Simulation summary

rev-vdW-DF2 predicts that CuPdLa₂ (Amm2) (remark: doubtful: it includes the strain energy of another functional's geometry) has an enthalpy of formation of -0.49 eV atom⁻¹.

r2SCAN meta-GGA predicts that Ti₃N₂ (R3̄m) (same cell size and shape as Hf₃N₂) (remark: without LO-TO splitting) has an ω_max(Γ) of 441 cm-1.

HSE06+D3(BJ) gives BSe (R-3m) a theoretical energy band gap of 2.67 eV.

HSE06 hybrid DFT gives Al₄Pt₂Ru (R3̄m) (-1% [0001] uniaxial strain) a volume per atom of 14.9 Å³ per atom.

r2SCAN meta-GGA predicts that AgGaBr2I2 (P1) has a direction-averaged optical dielectric constant of 3.591 and an orientationally averaged refractive index in the long-wavelength limit of 1.895.

r²SCAN+rVV10 gives SnCuCa (P4/nmm) a theoretical energy band gap of 0.00 eV.

MS0 gives InZnY₂ (P4/mmm) (+2.4% [001] uniaxial strain, lateral dimensions fixed) a density of states N(E) averaged over approximately E_F ± 0.2 eV of 0.685 states/eV per atom, a mean carrier speed at the Fermi energy of 3.686 10⁵ m/s, an energy relative to the unstrained structure of 3.445 meV/atom and a uniaxial stress (tension positive) of 2.056 GPa.

SG4 gives La₂SbTe (R3̄m) (remark: without LO-TO splitting) an ω_max(Γ) of 155 cm-1.